CdZn$_{3}$Se$_{2}$Te$_{2}$ (Cm) was studied in revPBE0, where its calculated minimum direct band gap equals 2.235 eV.

Within HSE, Cu$_{2}$ZnSiTe$_{4}$ (I$\bar{4}$) is found to have a calculated minimum direct band gap of 1.556 eV. In experiments on Cu2ZnSiTe4 (stannite, I-42m), the band gap is 1.47 eV (300 K, direct).

SnPbAuI$_{7}$ (P1) was studied in HSE, where its calculated minimum direct band gap equals 1.437 eV.

Within HSE, ScGaAlN3 (I4mm) (at 2.5 GPa) is found to have a calculated minimum direct band gap of 1.974 eV.

Within RS-DDH, 2H-tin disulfide (P$\bar{3}$m1) is found to have a calculated minimum direct band gap of 2.782 eV. As measured, it has a smallest direct gap of 2.88 eV (CdI2 type, single crystal, forbidden direct transitions, optical absorption).

Au$_{3}$VS$_{2}$Te$_{2}$ (Cmm2) was studied in r²SCAN, where its calculated minimum direct band gap equals 0.765 eV.

Within r²SCAN, Hg5ZnS5Te (Cm) is found to have a calculated minimum direct band gap of 0.166 eV.

Within MVS, RbO2Cl (Cmcm) (+0.5% biaxial strain in the (001) plane) is found to have a calculated minimum direct band gap of 3.565 eV.

CaC$_{2}$N$_{2}$Se$_{2}$ (C2/c) (+3.6% uniaxial strain along [010], other dimensions held) was studied in HSE, where its calculated minimum direct band gap equals 4.134 eV.

MgCd$_{2}$S$_{3}$ (P3m1) (+1.2% biaxial strain in the (0001) plane) was studied in WC, where its calculated minimum direct band gap equals 1.446 eV.

YBi$_{3}$O$_{4}$Se$_{2}$ (Amm2) (+1% biaxial strain in the (001) plane) was studied in HSE12s, where its calculated minimum direct band gap equals 2.557 eV.

Within HISS+SOC, BaRhO$_{6}$I (P312) (+6.75% shear strain between [11-20] and [0001]) is found to have a calculated minimum direct band gap of 4.456 eV.

ordered Sn$_{0.25}$Si$_{0.75}$ (R$\bar{3}$m) (+3% biaxial strain in the (0001) plane, other dimensions held) was studied in HSE, where its calculated minimum direct band gap equals 0.573 eV.

ScIn$_{2}$AlN$_{4}$ (Amm2) was studied in r²SCANh, where its calculated minimum direct band gap equals 2.317 eV.

Within SOGGA, KLiZnS$_{2}$ (I$\bar{4}$m2) is found to have a calculated minimum direct band gap of 2.583 eV.

CaO$_{4}$Br$_{2}$ (Ccce) (on the lattice of SrO4Br2) was studied in DD-RSH-CAM, where its calculated minimum direct band gap equals 5.684 eV.